Al(CH3)3F/Mo(111) by rev-vdW-DF2 (remark: some starts fell apart, so it may be short-lived) → shortest bond from adsorbate C to surface Mo 2.53 Å, shortest bond from adsorbate H to surface Mo 2.16 Å, shortest bond from adsorbate F to surface Mo 2.13 Å, longest Al-C bond length within the adsorbate 2.03 Å, Al-F bond length within the adsorbate 1.83 Å
CH2CCH2 adsorbed on the Mo/N-terminated (001) surface of β-Mo2N by rev-vdW-DF2 → shortest bond from adsorbate C to surface Mo 2.16 Å, shortest bond from adsorbate H to surface Mo 2.06 Å, longest C-H bond length within the adsorbate 1.15 Å, longest C-C bond length within the adsorbate 1.46 Å